Calculated properties

| Crystal | Space group | System | Method | Remark | Result | lab value |
|---|---|---|---|---|---|---|
| manganese pyrophosphate | P21/c | -1.6% biaxial strain in the (001) plane | LDA | not the ground state | lattice constant a 4.432 Å; lattice constant b 9.952 Å; lattice constant c 5.405 Å; density 3.984 g/cm³; mean distance to the nearest neighbour 1.622 Å; shortest distance from Mn to its first shell of neighbours 2.038 Å | unstrained Mn2P2O7 (monoclinic, C2/m): density = 3.71 g/cm³ (298 K) |
| GaB4N3P2 | R3m | +3% biaxial strain in the (0001) plane | PBEsol | - | strain normal to the (0001) plane -0.777 % | - |
| manganese aluminum | P4/mmm | - | LDA | - | magnetic moment 1.07 μB/atom | - |
| SnCdGe2As4 | Cm | - | PBEsol | - | mean distance from the As site to its 2 nearest neighbours 2.486 Å | - |
| intermetallic AgIn | P-6m2 | +4.5% biaxial strain in the (0001) plane, other dimensions held | WC+SOC | - | density of states within about 0.2 eV of the Fermi level 0.329 states/eV per atom; mean Fermi velocity 11.08 10⁵ m/s | - |
| NaAg3I4 (sodium silver iodide) | P-43m | - | PBEsol | - | electron effective mass 0.21 m_e | - |
| LiPd2Sb (lithium palladium antimonide) | Fm-3m | - | PBE | - | density 8.772 g/cm³; mean distance to the nearest neighbour 2.759 Å; lattice constant a 6.371 Å; mean distance from the Sb site to its 8 nearest neighbours 2.759 Å | - |
| Hf3C2 | P63/mmc | - | r2SCAN | - | density 12.33 g/cm³; lattice constant a 3.266 Å; mean distance from the Hf site to its first shell of neighbours 2.275 Å | - |